Simulation summary

With DFT (PBEsol), we obtain for K2GaH5 (P4/mmm) an elastic stiffness c13 of 11.85 GPa, an elastic stiffness c33 of 65.62 GPa, an elastic stiffness c44 of 16.51 GPa, a ν_VRH of 0.212, a polycrystalline longitudinal sound velocity of 4.426 km/s and a transverse sound velocity vt of the polycrystalline aggregate of 2.677 km/s.
Calculations on MgGa2GeN4 (I-42m, No. 121) with DFT (PBEsol) yield an elastic stiffness c13 of 141.8 GPa, an elastic stiffness c33 of 227.1 GPa, an elastic stiffness c44 of 141.0 GPa, a ν_VRH of 0.272, a polycrystalline longitudinal sound velocity of 7.515 km/s and a transverse sound velocity vt of the polycrystalline aggregate of 4.206 km/s.
Calculations on Sr3S2Se (P-3m1) with DFT (PBEsol) yield an elastic stiffness c13 of 34.07 GPa, an elastic stiffness c33 of 82.82 GPa, an elastic stiffness c44 of 41.44 GPa, a ν_VRH of 0.234, a polycrystalline longitudinal sound velocity of 4.812 km/s and a transverse sound velocity vt of the polycrystalline aggregate of 2.837 km/s.
With DFT (PBEsol), we obtain for intermetallic PtCuAg2 (P4mm, No. 99) an elastic stiffness c13 of 145.6 GPa, an elastic stiffness c33 of 179.1 GPa, an elastic stiffness c44 of 74.41 GPa, a direction-averaged Drude plasma frequency of 6.821 eV, an intraband plasma frequency ωp (E ∥ ab) of 7.059 eV and an intraband plasma energy for polarisation parallel to the c axis of 6.319 eV.
With HSE12s, we obtain for CuCd2GaTe4 (copper cadmium gallium telluride) (I-4, No. 82) an elastic stiffness c13 of 36.10 GPa, an elastic stiffness c33 of 59.71 GPa, an elastic stiffness c44 of 26.64 GPa, a ν_VRH of 0.307, a polycrystalline longitudinal sound velocity of 3.514 km/s and a transverse sound velocity vt of the polycrystalline aggregate of 1.854 km/s.
Calculations on VRuGe (P-6m2) with HSE06 hybrid DFT yield an elastic stiffness c13 of 69.11 GPa, an elastic stiffness c33 of 452.3 GPa, an elastic stiffness c44 of 43.44 GPa, a ν_VRH of 0.360, a polycrystalline longitudinal sound velocity of 6.046 km/s and a transverse sound velocity vt of the polycrystalline aggregate of 2.829 km/s.
With DFT (PBEsol), we obtain for intermetallic PtZnAg2 (P4mm, No. 99) an elastic stiffness c13 of 132.2 GPa, an elastic stiffness c33 of 163.5 GPa, an elastic stiffness c44 of 68.12 GPa, a direction-averaged Drude plasma frequency of 7.207 eV, an intraband plasma frequency ωp (E ∥ ab) of 7.041 eV and an intraband plasma energy for polarisation parallel to the c axis of 7.528 eV.
With DFT (PBEsol), we obtain for MgCd4S2Se3 (R3m, No. 160) an elastic stiffness c13 of 38.13 GPa, an elastic stiffness c33 of 86.28 GPa, an elastic stiffness c44 of 13.81 GPa, a ν_VRH of 0.364, a polycrystalline longitudinal sound velocity of 3.931 km/s and a transverse sound velocity vt of the polycrystalline aggregate of 1.816 km/s.
Calculations on Sr3Mg2Cu2As4 (strontium magnesium copper arsenide) (P-3m1, No. 164) with DFT (PBEsol) yield an elastic stiffness c13 of 28.84 GPa, an elastic stiffness c33 of 89.85 GPa, an elastic stiffness c44 of 40.96 GPa, a ν_VRH of 0.210, a polycrystalline longitudinal sound velocity of 4.830 km/s and a transverse sound velocity vt of the polycrystalline aggregate of 2.925 km/s.
With DFT (PBEsol), we obtain for CuScGeS4 (I-4, No. 82) an elastic stiffness c13 of 38.53 GPa, an elastic stiffness c33 of 53.54 GPa, an elastic stiffness c44 of 18.30 GPa, a ν_VRH of 0.374, a polycrystalline longitudinal sound velocity of 3.946 km/s and a transverse sound velocity vt of the polycrystalline aggregate of 1.772 km/s.
With HSE06 hybrid DFT, we obtain for HfZn2Si (hafnium zinc silicide) (P4/mmm, No. 123) an elastic stiffness c13 of 68.11 GPa, an elastic stiffness c33 of 171.4 GPa, an elastic stiffness c44 of 70.99 GPa, a ν_VRH of 0.245, a polycrystalline longitudinal sound velocity of 4.862 km/s and a transverse sound velocity vt of the polycrystalline aggregate of 2.825 km/s.
With WC, we obtain for Cs2AuF (cesium gold fluoride) (R-3m, No. 166) an elastic stiffness c13 of 14.04 GPa, an elastic stiffness c33 of 29.71 GPa, an elastic stiffness c44 of 11.95 GPa, a ν_VRH of 0.326, a polycrystalline longitudinal sound velocity of 2.054 km/s and a transverse sound velocity vt of the polycrystalline aggregate of 1.043 km/s.